According to GGA-PBE, Ge3 Si2 Sn1 (11-20) (space group P3m1) (4.0 Å film, hydrogen-capped) has a VBM depth below vacuum of 4.9 eV. According to HSE, a freestanding sheet of Mo1 Te2 has a VBM depth below vacuum of 5.2 eV. At the GGA-PBE level, ilmenite-type LiNbO3 (10-11) (space group R-3) (13.0 Å film) shows a VBM depth below vacuum of 7.4 eV. When C1 Si1 (phase not stated) is measured, the ionisation energy is 6.46 eV (p-type; sum of electron affinity and band gap). At the GGA-PBEsol level, C1 Si1 (10-10) (space group P6_3/mmc) (5.0 Å film) shows a VBM depth below vacuum of 5.8 eV. According to SCAN, a (001) surface slab of O2 Zr1 (about 8 Å thick, with Se for the outermost O) has a VBM depth below vacuum of 6.2 eV. According to RPBE, the (110) surface of antifluorite Li2S (space group Fm-3m) (8.1 Å film) has a VBM depth below vacuum of 5.1 eV. According to GGA-PBEsol, the (11-20) surface of SrZn2Sb2 (space group P-3m1) (9.1 Å film) has a VBM depth below vacuum of 3.9 eV. According to rSCAN, S1 Se2 Zn3 (100) (space group Cmc2_1) (17.6 Å film) has a VBM depth below vacuum of 6.2 eV. At the optB88-vdW level, a freestanding sheet of S1 Se1 W1 (space group Cm) (3 layers) (remark: doubtful) shows a VBM depth below vacuum of 5.2 eV. At the r²SCAN level, Al1 Na1 Si1 (100) (space group P4/nmm) (4.1 Å film) shows a VBM depth below vacuum of 3.3 eV. At the MS2 level, theta-Al2O3 (100) (17.4 Å film) shows a VBM depth below vacuum of 6.9 eV. At the vdW-DF-cx level, a freestanding sheet of S3 Se1 Sn2 (space group P-3m1) (2 layers) shows a VBM depth below vacuum of 6.4 eV. According to HSE06@PBE, N2 Si1 Zn1 (11-20) (space group R3m) (6.2 Å film) has a VBM depth below vacuum of 6.6 eV. According to GGA-PBE, the (0001) surface of hexagonal diamond Sn (space group P63/mmc) (7.7 Å film, hydrogen-capped) has a VBM depth below vacuum of 4.7 eV. At the HSE06@PBE level, F4 In1 Na1 (11-20) (space group R-3m) (3.9 Å film) shows a VBM depth below vacuum of 10.2 eV. At the GGA-PBEsol level, the (001) surface of Y2HfO5 (space group Cmcm) (16.3 Å film) shows a VBM depth below vacuum of 4.4 eV.